Within r2SCAN+rVV10, a (001) slab of chromium antimony trisulfide (CrSbS<sub>3</sub>) (space group Pnma, #62) (18.8 Å slab) is found to have a specific surface energy of 0.32 J m-2.
Within PBEsol, a (100) slab of ordered ZrIn<sub>0.5</sub>Al<sub>0.5</sub> (space group I4/mmm, #139) (4.3 Å slab) is found to have a work function of 3.71 eV.
Within WC, a (010) slab of Ga<sub>5</sub>P<sub>2</sub>AsSb<sub>2</sub> (space group Imm2, #44) (8.1 Å slab) is found to have a valence band maximum below the vacuum level of 4.59 eV.
A neutral B<sub>Se</sub> center (5-fold site) in Hf<sub>3</sub>BSe<sub>3</sub> (space group P2<sub>1</sub>/m, #11) (pure-element reservoirs, 28-atom supercell) was studied in PBEsol, where its defect formation enthalpy ΔH<sub>f</sub> equals 4.19 eV.